Simulation summary

With LDA, we obtain for a bilayer of α-In2Se3-type In2Te3 (fourfold side down) in AbBcA AcCbA stacking (sites lettered from the bottom, anions in capitals) (remark: not checked against measurements; rough, as the gap is nearly or fully closed; a layer's own planes slip at some shifts, so it may keep its form only by symmetry) an energy of this stacking minus that of AbBcA BaAcB stacking of 121.72 meV per unit cell, an interlayer spacing d (between the facing atomic planes) of 4.028 angstrom and a potential step (top vacuum minus bottom vacuum) of -1474.2 mV.